| formula | case | functional | remark | bond length d(Ni-H) [Å] | smallest bond length d(Ni–Si) [Å] | maximum Ni–Si bond length [Å] |
|---|---|---|---|---|---|---|
| bare NiSi(010), in the setting Pnma, whose b is the shortest axis | surface Ni atom (bonded to H and 4 Si; 0.2 Å above the adsorbate-free surface's top heavy atom) beside intact adsorbed SiHMe3, coverage 0.89 per nm² | r²SCAN+rVV10 | the thin slab distorts; the surface is metastable, as it has a lower form | 1.63 | 2.25 | 2.37 |